Relaxed structures from a DFT study of Al on Zr's site next to N on O's site in ZrO2 (P21/c)

They can include metastable forms and reference structures, such as a clean host or a free molecule. Learned potentials proposed many of the starting structures, and made any amorphous part.

A periodic cell (AlNO95Zr47, charge +3, net moment 1 μB), relaxed in HSE06:
144
Lattice="-4.2653 -10.3944 -5.2491 4.2653 -10.3944 5.2491 -11.1837 5.1972 5.2491" pbc="T T T"
Zr -3.334 -10.147 -3.709
O -4.932 -9.057 -2.776
O -4.468 -11.715 -2.535
O -4.482 -6.539 -2.522
O -7.713 -9.441 -1.922
O -2.621 -4.26 -1.859
O -2.635 -14.736 -1.815
O -2.608 -9.493 -1.826
Zr -6.046 -10.602 -1.55
Zr -6.078 -5.474 -1.552
Zr -3.825 -13.207 -1.105
Zr -8.964 -8.027 -1.103
Zr -3.81 -8 -1.1
O -2.085 -17.404 -0.884
O -7.262 -12.051 -0.777
O -2.112 -12.121 -0.812
O -12.381 -6.935 -0.799
O -7.279 -6.885 -0.763
O -2.104 -6.869 -0.762
O -5.392 -14.333 -0.115
O -0.209 -14.319 -0.126
O -10.524 -9.136 -0.11
O -5.354 -9.127 -0.134
O -0.257 -9.133 -0.105
O -5.419 -3.965 -0.131
O -10.539 -3.925 -0.107
O -0.249 -3.899 -0.131
O -4.908 -11.657 0.102
O -10.072 -6.462 0.126
O -4.927 -6.464 0.111
O -8.166 -8.739 0.746
O -3.035 -3.44 0.7
O -3.072 -13.893 0.789
O -3.015 -8.676 0.801
O -8.196 -3.521 0.777
O -13.326 -3.432 0.838
Zr -1.334 -18.015 1.055
Zr -6.479 -12.75 1.098
Zr -1.39 -12.8 1.079
Zr -11.627 -7.592 1.099
Zr -6.492 -7.576 1.1
Zr -1.358 -7.525 1.097
Zr -11.611 -2.372 1.127
Zr -6.514 -2.387 1.113
Zr -1.304 -2.374 1.111
Zr 0.768 -10.219 1.392
Zr 0.908 -15.376 1.519
Zr -9.387 -10.173 1.522
Zr -4.235 -10.166 1.509
Zr -9.402 -4.988 1.541
Zr -4.261 -4.95 1.504
Zr 0.907 -4.976 1.529
Zr -4.255 0.202 1.514
Zr -4.272 -15.362 1.555
O -2.581 -16.57 1.8
O -2.509 -11.248 1.815
O -12.831 -6.083 1.817
O -2.565 -6.057 1.821
O -2.545 -0.931 1.813
O -7.695 -11.303 1.868
O -7.731 -6.156 1.907
O -7.699 -0.92 1.862
O -0.715 -14.288 2.486
O -5.838 -14.247 2.523
O -10.969 -9.085 2.51
O -5.793 -9.05 2.505
O -10.963 -3.869 2.527
O -5.832 -3.856 2.502
O -0.683 -3.818 2.491
O -5.829 1.318 2.521
O -0.385 -9.065 2.621
O -5.376 -16.93 2.75
O -10.509 -11.74 2.741
O -5.338 -11.714 2.736
O -0.246 -11.744 2.731
O -10.516 -6.549 2.747
O -5.356 -6.508 2.739
O -0.273 -6.482 2.749
O -5.36 -1.325 2.75
O -10.509 -1.342 2.767
O -3.489 -14.7 3.389
N 2.507 -11.128 3.445
O -3.451 -9.466 3.403
O -8.592 -9.434 3.387
O -8.636 -4.276 3.422
O -3.495 -4.246 3.374
O -8.638 0.859 3.436
O -8.733 -14.777 3.492
Zr -12.085 -10.608 3.702
Zr -6.899 -10.592 3.708
Zr -1.803 -10.626 3.747
Zr -12.104 -5.43 3.687
Zr -6.936 -5.403 3.733
Zr -1.838 -5.364 3.715
Zr -12.096 -0.201 3.722
Zr -6.938 -15.812 3.751
Zr -6.931 -0.237 3.751
Zr 0.304 -13.29 4.1
Zr -4.669 -7.99 4.13
Zr -9.816 2.352 4.147
Zr -4.702 -13.219 4.153
Zr -9.772 -13.123 4.173
Zr -9.824 -8.022 4.155
Zr -9.841 -2.814 4.162
Zr -4.697 -2.783 4.156
O 2.027 -11.964 4.302
Zr 0.34 -7.845 4.26
O -8.096 -12.059 4.48
O -2.988 -12.099 4.456
O -2.977 -6.879 4.469
O -8.143 -1.743 4.508
O -8.217 -6.756 4.647
O -11.291 -14.343 5.099
O -6.274 -9.089 5.136
O -6.255 -3.927 5.141
O -1.151 -9.118 5.161
O -10.996 -6.465 5.343
O -10.94 3.97 5.294
O -10.983 -11.658 5.355
O -0.667 -11.678 5.359
O -5.777 -11.639 5.37
O -5.793 -6.465 5.354
O -0.658 -6.47 5.38
O -10.954 -1.261 5.383
O -5.814 -1.273 5.382
O 1.282 -8.831 5.848
O -9.043 -8.712 6.021
O -3.92 -3.478 6.044
O -3.953 -8.684 6.051
O -9.077 -3.615 6.15
O -9.098 1.713 6.051
Zr -7.304 -7.642 6.326
Zr -2.264 -7.597 6.39
Zr -7.372 -2.411 6.379
Zr -5.095 -4.976 6.732
Zr -5.115 -10.197 6.787
O -8.568 -11.273 7.1
O -3.413 -6.067 7.085
O -8.578 -0.903 7.073
O -8.832 -6.31 7.415
O -6.684 -9.066 7.762
O -6.7 -3.922 7.792
O -6.217 -6.509 7.967
Al -6.936 -5.243 9.093

A periodic cell (AlNO95Zr47, charge +2), relaxed in HSE06:
144
Lattice="-4.2653 -10.3944 -5.2491 4.2653 -10.3944 5.2491 -11.1837 5.1972 5.2491" pbc="T T T"
Zr -3.367 -10.184 -3.704
O -4.93 -9.067 -2.716
O -4.484 -11.74 -2.492
O -4.474 -6.543 -2.477
O -2.565 -14.638 -1.867
O -7.754 -9.493 -1.83
O -2.6 -9.48 -1.82
O -2.603 -4.321 -1.815
Zr -6.057 -10.618 -1.531
Zr -6.061 -5.41 -1.524
Zr -3.793 -13.22 -1.087
Zr -8.951 -8.005 -1.1
Zr -3.812 -8.025 -1.066
O -2.079 -17.247 -0.759
O -7.26 -12.111 -0.807
O -12.422 -6.881 -0.769
O -7.241 -6.888 -0.761
O -2.111 -6.936 -0.741
O -2.16 -11.988 -0.639
O -0.235 -19.52 -0.107
O -5.365 -14.326 -0.129
O -0.228 -14.302 -0.119
O -10.505 -9.126 -0.137
O -5.387 -9.14 -0.079
O -0.222 -9.127 -0.103
O -10.558 -3.956 -0.128
O -5.392 -3.905 -0.143
O -0.227 -3.936 -0.111
O -4.945 -11.669 0.121
O -10.072 -6.463 0.113
O -4.917 -6.46 0.14
O -8.179 -3.444 0.698
O -3.005 -13.931 0.763
O -8.166 -8.685 0.801
O -13.345 -3.525 0.778
O -3.071 -3.47 0.798
O -3.034 -8.789 0.913
Zr -1.315 -17.966 1.126
Zr -6.532 -12.792 1.083
Zr -1.28 -12.824 1.098
Zr -11.641 -7.573 1.097
Zr -6.485 -7.557 1.105
Zr -1.342 -7.601 1.133
Zr -11.661 -2.389 1.111
Zr -1.334 -2.385 1.104
Zr -6.475 -2.345 1.062
Zr -4.241 -15.38 1.517
Zr 0.916 -15.393 1.536
Zr -4.297 -10.264 1.496
Zr -9.392 -10.167 1.511
Zr 0.933 -10.169 1.502
Zr -9.403 -4.951 1.499
Zr -4.251 -4.964 1.522
Zr 0.908 -4.974 1.522
Zr -4.221 0.237 1.532
O -7.687 -11.265 1.825
O -7.708 -6.068 1.815
O -2.54 -6.082 1.819
O -7.706 -0.925 1.822
O -2.534 -0.888 1.829
O -2.537 -16.489 1.856
O -12.874 -6.146 1.897
O -2.739 -11.523 2.06
O -5.85 -14.288 2.481
O -0.645 -14.26 2.505
O -10.949 -9.048 2.501
O -10.979 -3.858 2.504
O -0.672 -3.882 2.508
O -5.833 -3.808 2.472
O -5.813 1.335 2.47
O -5.569 -9.061 2.632
O -0.658 -9.112 2.553
O -5.365 -16.938 2.733
O -5.431 -11.758 2.729
O -10.499 -11.716 2.739
O -0.209 -11.687 2.738
O -10.505 -6.509 2.741
O -5.412 -6.485 2.748
O -0.211 -6.542 2.743
O -5.356 -1.316 2.704
O -10.513 -1.325 2.753
N -2.858 -10.918 3.347
O -8.602 0.951 3.336
O -8.631 -14.696 3.386
O -3.5 -14.677 3.389
O -8.608 -9.464 3.402
O 1.644 -9.512 3.44
O -3.52 -4.335 3.43
O -8.638 -4.245 3.363
Zr -6.946 -15.852 3.701
Zr -12.059 -10.596 3.715
Zr -6.958 -10.626 3.747
Zr -12.083 -5.409 3.737
Zr -6.98 -5.368 3.702
Zr -1.788 -5.414 3.703
Zr -6.932 -0.21 3.696
Al -1.081 -10.456 3.818
Zr -12.087 -0.236 3.752
Zr -4.798 -13.259 4.097
Zr 0.471 -13.22 4.141
Zr -9.826 -7.994 4.135
Zr -4.71 -2.809 4.132
Zr -9.845 2.37 4.147
Zr -9.851 -13.22 4.151
Zr 0.519 -7.955 4.164
Zr -4.804 -7.869 4.25
Zr -9.848 -2.79 4.154
O -3.194 -11.909 4.282
O -2.967 -7.014 4.359
O -8.155 -12.092 4.463
O 2.169 -12.104 4.46
O -8.129 -6.874 4.47
O -8.15 -1.658 4.471
O -1.01 -9.153 5.092
O -6.271 -3.939 5.121
O -6.303 -9.119 5.165
O -0.682 -11.616 5.281
O -5.798 -1.264 5.348
O -10.933 -11.65 5.375
O -5.845 -11.668 5.369
O -10.942 -6.468 5.368
O -5.801 -6.475 5.372
O -0.685 -6.466 5.358
O -10.962 -1.271 5.381
O -10.954 3.931 5.38
O -3.879 -8.811 5.874
O -9.095 -8.691 6.047
O -9.061 -3.494 6.024
O -3.953 -3.499 6.028
O -9.051 1.661 5.996
O 1.241 -8.653 6.068
Zr -2.217 -7.62 6.307
Zr -7.368 -2.36 6.343
Zr -7.409 -7.594 6.383
Zr -5.146 -10.192 6.762
Zr -5.143 -4.966 6.792
O -3.453 -6.163 7.046
O -8.587 -11.315 7.115
O -8.575 -6.088 7.094
O -8.585 -0.914 7.112
O -6.713 -9.073 7.771
O -6.709 -3.855 7.761
O -6.254 -6.534 7.995
Zr -7.814 -5.416 8.992

A periodic cell (AlNO95Zr47, charge +3, net moment 1 μB), relaxed in DD-r2SCAN (20.6% exact exchange):
144
Lattice="-4.2734 -10.3983 -5.2344 4.2734 -10.3983 5.2344 -11.1317 5.1992 5.2344" pbc="T T T"
Zr -3.339 -10.159 -3.699
O -4.935 -9.062 -2.763
O -4.456 -11.725 -2.536
O -4.471 -6.546 -2.522
O -7.713 -9.467 -1.899
O -2.654 -14.773 -1.788
O -2.627 -9.528 -1.799
O -2.633 -4.285 -1.838
Zr -6.033 -10.605 -1.545
Zr -6.064 -5.474 -1.55
Zr -3.82 -13.211 -1.104
Zr -8.947 -8.028 -1.099
Zr -3.804 -8.002 -1.099
O -2.062 -17.442 -0.908
O -2.09 -12.158 -0.835
O -7.229 -12.083 -0.791
O -12.325 -6.976 -0.823
O -7.245 -6.912 -0.78
O -2.082 -6.901 -0.782
O -5.385 -14.345 -0.109
O -0.218 -14.331 -0.12
O -10.502 -9.148 -0.103
O -5.346 -9.135 -0.128
O -0.264 -9.143 -0.099
O -5.409 -3.971 -0.126
O -10.518 -3.934 -0.101
O -0.254 -3.907 -0.128
O -4.885 -11.663 0.095
O -10.037 -6.466 0.119
O -4.904 -6.468 0.104
O -3.034 -3.431 0.713
O -3.079 -13.876 0.808
O -8.157 -8.724 0.762
O -3.023 -8.658 0.82
O -8.184 -3.506 0.79
O -13.307 -3.407 0.861
Zr -1.321 -18.034 1.049
Zr -6.454 -12.765 1.097
Zr -1.38 -12.814 1.075
Zr -11.589 -7.605 1.097
Zr -6.467 -7.589 1.094
Zr -1.347 -7.54 1.094
Zr -11.572 -2.383 1.123
Zr -6.49 -2.397 1.109
Zr -1.295 -2.379 1.105
Zr 0.771 -10.234 1.389
Zr -4.256 -15.378 1.549
Zr 0.91 -15.39 1.513
Zr -9.356 -10.187 1.518
Zr -4.217 -10.18 1.502
Zr -9.371 -4.999 1.535
Zr -4.242 -4.963 1.5
Zr 0.908 -4.987 1.523
Zr -4.239 0.193 1.511
O -2.552 -16.562 1.773
O -7.646 -11.285 1.841
O -2.468 -11.226 1.785
O -12.765 -6.06 1.786
O -2.53 -6.042 1.796
O -7.653 -0.899 1.834
O -2.519 -0.919 1.796
O -7.688 -6.144 1.884
O -5.822 -14.255 2.523
O -0.709 -14.293 2.484
O -10.936 -9.091 2.509
O -5.773 -9.056 2.502
O -10.93 -3.872 2.525
O -5.812 -3.859 2.498
O -0.679 -3.823 2.49
O -5.81 1.317 2.518
O -0.387 -9.077 2.615
O -5.344 -16.942 2.736
O -10.461 -11.75 2.728
O -0.22 -11.753 2.721
O -5.302 -11.726 2.721
O -10.469 -6.558 2.735
O -5.323 -6.517 2.725
O -0.252 -6.495 2.734
O -5.328 -1.332 2.738
O -10.462 -1.349 2.751
O -3.481 -14.731 3.395
N 2.527 -11.133 3.442
O -8.569 -9.464 3.399
O -3.447 -9.501 3.415
O -8.613 -4.3 3.425
O -3.489 -4.277 3.388
O -8.622 0.827 3.449
O -8.735 -14.832 3.52
Zr -6.907 -15.818 3.743
Zr -12.038 -10.612 3.691
Zr -6.861 -10.595 3.697
Zr -1.779 -10.628 3.736
Zr -12.054 -5.431 3.677
Zr -6.901 -5.404 3.72
Zr -1.813 -5.367 3.705
Zr -12.045 -0.201 3.71
Zr -6.897 -0.237 3.741
Zr 0.32 -13.293 4.092
Zr -4.673 -13.224 4.139
Zr -9.783 -8.024 4.144
Zr -4.641 -7.994 4.118
Zr -9.798 -2.814 4.148
Zr -4.669 -2.783 4.145
Zr -9.772 2.353 4.133
Zr -9.732 -13.126 4.16
Zr 0.363 -7.853 4.24
O 2.063 -11.994 4.282
O -8.033 -12.104 4.438
O -2.942 -12.133 4.419
O -2.934 -6.909 4.436
O -8.087 -1.768 4.477
O -8.169 -6.771 4.624
O -11.244 -14.356 5.09
O -6.243 -9.1 5.125
O -1.132 -9.126 5.149
O -6.223 -3.934 5.129
O -10.922 -11.664 5.331
O -0.637 -11.683 5.339
O -5.732 -11.645 5.347
O -10.938 -6.471 5.322
O -5.751 -6.47 5.334
O -10.874 3.971 5.272
O -0.628 -6.474 5.358
O -10.894 -1.265 5.363
O -5.771 -1.276 5.362
O 1.293 -8.825 5.845
O -9.012 -8.696 6.023
O -3.937 -8.665 6.058
O -9.038 -3.605 6.145
O -3.906 -3.456 6.057
O -9.069 1.737 6.057
Zr -7.262 -7.648 6.314
Zr -2.232 -7.606 6.372
Zr -7.326 -2.422 6.363
Zr -5.058 -4.987 6.708
Zr -5.078 -10.209 6.766
O -3.357 -6.044 7.045
O -8.51 -0.883 7.031
O -8.497 -11.255 7.056
O -8.761 -6.296 7.391
O -6.642 -9.07 7.744
O -6.656 -3.926 7.772
O -6.167 -6.517 7.941
Al -6.859 -5.244 9.071

A periodic cell (AlNO95Zr47, charge +2), relaxed in DD-r2SCAN (20.6% exact exchange):
144
Lattice="-4.2734 -10.3983 -5.2344 4.2734 -10.3983 5.2344 -11.1317 5.1992 5.2344" pbc="T T T"
Zr -3.375 -10.197 -3.694
O -4.935 -9.072 -2.702
O -4.474 -11.751 -2.49
O -4.464 -6.55 -2.477
O -2.58 -14.667 -1.842
O -7.758 -9.526 -1.802
O -2.615 -9.505 -1.801
O -2.623 -4.351 -1.788
Zr -6.046 -10.621 -1.526
Zr -6.049 -5.41 -1.52
Zr -3.79 -13.223 -1.083
Zr -8.932 -8.007 -1.097
Zr -3.807 -8.026 -1.065
O -2.058 -17.284 -0.779
O -7.225 -12.147 -0.828
O -2.094 -6.962 -0.755
O -12.375 -6.907 -0.784
O -7.208 -6.918 -0.78
O -2.149 -12.007 -0.648
O -0.243 -19.533 -0.1
O -5.359 -14.337 -0.122
O -0.236 -14.313 -0.113
O -10.484 -9.135 -0.13
O -5.38 -9.15 -0.074
O -0.229 -9.136 -0.097
O -10.536 -3.963 -0.122
O -5.385 -3.911 -0.138
O -0.236 -3.943 -0.104
O -4.925 -11.675 0.115
O -10.036 -6.467 0.107
O -4.897 -6.464 0.134
O -8.165 -3.435 0.712
O -3.011 -13.918 0.78
O -8.16 -8.667 0.82
O -13.319 -3.51 0.792
O -3.079 -3.447 0.82
O -3.037 -8.777 0.925
Zr -1.307 -17.982 1.123
Zr -6.508 -12.807 1.08
Zr -1.277 -12.833 1.101
Zr -11.602 -7.585 1.094
Zr -6.462 -7.57 1.103
Zr -1.334 -7.613 1.132
Zr -11.623 -2.399 1.108
Zr -6.454 -2.352 1.058
Zr -1.326 -2.395 1.102
Zr -4.226 -15.394 1.512
Zr 0.916 -15.406 1.532
Zr -4.285 -10.273 1.491
Zr -9.361 -10.18 1.506
Zr 0.934 -10.181 1.498
Zr -9.371 -4.963 1.496
Zr -4.236 -4.975 1.517
Zr 0.909 -4.986 1.519
Zr -4.205 0.228 1.527
O -2.506 -16.474 1.831
O -7.636 -11.245 1.796
O -7.661 -6.053 1.792
O -2.51 -6.064 1.793
O -7.667 -0.914 1.808
O -2.5 -0.864 1.801
O -12.818 -6.135 1.876
O -2.71 -11.505 2.049
O -5.832 -14.296 2.48
O -0.642 -14.265 2.504
O -10.917 -9.054 2.499
O -10.945 -3.861 2.502
O -0.669 -3.885 2.508
O -5.815 -3.814 2.472
O -5.794 1.333 2.469
O -5.56 -9.072 2.625
O -0.652 -9.119 2.551
O -5.332 -16.95 2.718
O -5.396 -11.77 2.719
O -10.45 -11.727 2.725
O -0.197 -11.693 2.731
O -0.194 -6.55 2.731
O -10.458 -6.518 2.729
O -5.377 -6.497 2.733
O -10.468 -1.332 2.742
O -5.323 -1.323 2.691
N -2.834 -10.915 3.347
O -8.579 0.929 3.345
O -8.61 -14.727 3.392
O -3.491 -14.704 3.397
O -8.59 -9.498 3.414
O -3.517 -4.368 3.443
O -8.617 -4.274 3.376
O 1.631 -9.548 3.457
Zr -6.912 -15.857 3.69
Zr -12.008 -10.599 3.705
Zr -6.922 -10.628 3.735
Zr -12.034 -5.409 3.726
Zr -6.942 -5.371 3.693
Zr -1.77 -5.415 3.694
Zr -12.04 -0.235 3.743
Zr -6.897 -0.209 3.688
Al -1.059 -10.461 3.812
Zr -4.772 -13.263 4.089
Zr -9.808 -13.225 4.139
Zr 0.484 -13.223 4.13
Zr -9.784 -7.997 4.125
Zr -9.806 -2.79 4.144
Zr -4.683 -2.81 4.119
Zr -9.805 2.372 4.136
Zr 0.53 -7.957 4.152
Zr -4.767 -7.879 4.23
O -3.151 -11.934 4.264
O -2.922 -7.048 4.322
O -8.096 -12.125 4.429
O 2.199 -12.139 4.426
O -8.073 -6.903 4.438
O -8.096 -1.683 4.444
O -0.994 -9.164 5.083
O -6.243 -3.947 5.113
O -6.269 -9.128 5.153
O -5.801 -11.675 5.35
O -0.652 -11.62 5.261
O -5.755 -6.48 5.349
O -0.656 -6.47 5.336
O -5.754 -1.266 5.327
O -10.874 -11.656 5.354
O -10.886 -6.472 5.351
O -10.905 -1.274 5.362
O -10.897 3.93 5.359
O -3.855 -8.806 5.872
O -9.031 -3.475 6.032
O -3.938 -3.479 6.032
O -9.019 1.677 5.998
O -9.063 -8.674 6.052
O 1.24 -8.633 6.074
Zr -2.182 -7.634 6.287
Zr -7.321 -2.37 6.328
Zr -7.362 -7.604 6.365
Zr -5.109 -10.205 6.745
Zr -5.105 -4.979 6.771
O -3.402 -6.152 7.005
O -8.52 -11.3 7.075
O -8.505 -6.069 7.054
O -8.517 -0.896 7.075
O -6.669 -3.86 7.746
O -6.673 -9.079 7.754
O -6.199 -6.543 7.966
Zr -7.757 -5.417 8.967

A periodic cell (AlNO95Zr47, charge +3, net moment 1 μB), relaxed in r2SCAN:
144
Lattice="-4.2817 -10.4501 -5.2588 4.2817 -10.4501 5.2588 -11.1779 5.2251 5.2588" pbc="T T T"
Zr -3.348 -10.206 -3.718
O -4.952 -9.107 -2.776
O -4.464 -11.784 -2.545
O -4.479 -6.58 -2.532
O -7.739 -9.52 -1.901
O -2.66 -14.849 -1.791
O -2.632 -9.577 -1.803
O -2.639 -4.306 -1.843
Zr -6.05 -10.664 -1.55
Zr -6.081 -5.507 -1.555
Zr -3.833 -13.282 -1.111
Zr -8.978 -8.073 -1.107
Zr -3.817 -8.047 -1.106
O -2.066 -17.534 -0.918
O -2.096 -12.22 -0.842
O -7.253 -12.147 -0.799
O -12.37 -7.009 -0.829
O -7.268 -6.952 -0.79
O -2.089 -6.938 -0.789
O -5.406 -14.418 -0.11
O -0.222 -14.403 -0.122
O -10.543 -9.194 -0.105
O -5.368 -9.182 -0.13
O -0.268 -9.188 -0.101
O -10.558 -3.954 -0.103
O -5.432 -3.992 -0.127
O -0.259 -3.927 -0.13
O -4.899 -11.722 0.097
O -10.069 -6.498 0.121
O -4.918 -6.499 0.106
O -3.045 -3.447 0.719
O -3.09 -13.942 0.817
O -8.188 -8.763 0.772
O -3.035 -8.699 0.829
O -8.215 -3.519 0.799
O -13.354 -3.423 0.868
Zr -1.323 -18.119 1.056
Zr -1.383 -12.872 1.083
Zr -6.476 -12.825 1.104
Zr -11.629 -7.638 1.104
Zr -6.489 -7.621 1.102
Zr -1.351 -7.573 1.102
Zr -11.612 -2.391 1.131
Zr -6.512 -2.404 1.117
Zr -1.298 -2.387 1.112
Zr 0.77 -10.277 1.4
Zr 0.911 -15.462 1.518
Zr -9.393 -10.233 1.523
Zr -4.237 -10.226 1.508
Zr -9.408 -5.019 1.541
Zr -4.26 -4.982 1.504
Zr 0.908 -5.007 1.528
Zr -4.258 0.197 1.516
Zr -4.272 -15.45 1.554
O -2.562 -16.642 1.776
O -7.675 -11.339 1.845
O -2.482 -11.28 1.79
O -12.814 -6.089 1.792
O -2.541 -6.068 1.8
O -7.682 -0.901 1.839
O -2.53 -0.922 1.801
O -7.715 -6.168 1.884
O -0.719 -14.366 2.493
O -5.847 -14.326 2.533
O -10.982 -9.136 2.519
O -5.801 -9.1 2.512
O -10.975 -3.891 2.535
O -5.838 -3.878 2.509
O -0.687 -3.84 2.501
O -5.837 1.324 2.529
O -0.402 -9.118 2.626
O -5.362 -17.028 2.749
O -10.499 -11.81 2.741
O -5.321 -11.785 2.735
O -0.226 -11.814 2.735
O -10.505 -6.592 2.748
O -5.341 -6.551 2.739
O -0.251 -6.525 2.747
O -10.499 -1.357 2.766
O -5.348 -1.34 2.752
O -3.497 -14.808 3.416
N 2.513 -11.173 3.449
O -3.467 -9.553 3.437
O -8.605 -9.516 3.419
O -8.648 -4.325 3.446
O -3.504 -4.301 3.407
O -8.758 -14.899 3.533
O -8.657 0.829 3.47
Zr -12.083 -10.669 3.711
Zr -6.888 -10.653 3.716
Zr -12.099 -5.463 3.697
Zr -6.927 -5.435 3.74
Zr -1.822 -5.399 3.724
Zr -12.09 -0.207 3.73
Zr -6.932 -15.9 3.761
Zr -1.791 -10.685 3.756
Zr -6.925 -0.243 3.762
Zr 0.312 -13.363 4.108
Zr -4.665 -8.037 4.135
Zr -4.696 -13.294 4.157
Zr -9.772 -13.197 4.177
Zr -9.825 -8.07 4.161
Zr -9.841 -2.834 4.167
Zr -4.693 -2.801 4.162
Zr -9.814 2.362 4.151
O 2.054 -12.046 4.299
Zr 0.357 -7.895 4.259
O -2.958 -12.197 4.437
O -8.067 -12.165 4.456
O -2.949 -6.948 4.451
O -8.122 -1.78 4.494
O -8.198 -6.815 4.633
O -11.296 -14.428 5.112
O -6.273 -9.146 5.148
O -1.145 -9.175 5.173
O -6.256 -3.955 5.152
O -10.978 -6.502 5.349
O -10.924 3.992 5.297
O -10.965 -11.721 5.358
O -5.756 -11.703 5.374
O -0.642 -11.741 5.367
O -5.773 -6.501 5.362
O -0.633 -6.507 5.383
O -10.936 -1.27 5.388
O -5.795 -1.282 5.389
O 1.291 -8.865 5.88
O -9.05 -8.74 6.053
O -3.958 -8.706 6.091
O -3.926 -3.472 6.086
O -9.11 1.75 6.09
O -9.077 -3.62 6.179
Zr -7.292 -7.684 6.344
Zr -2.245 -7.641 6.403
Zr -7.358 -2.43 6.395
Zr -5.084 -5.007 6.74
Zr -5.106 -10.255 6.796
O -8.537 -11.31 7.086
O -3.378 -6.074 7.073
O -8.549 -0.884 7.059
O -8.805 -6.333 7.408
O -6.678 -9.115 7.778
O -6.692 -3.947 7.809
O -6.201 -6.549 7.982
Al -6.909 -5.273 9.111
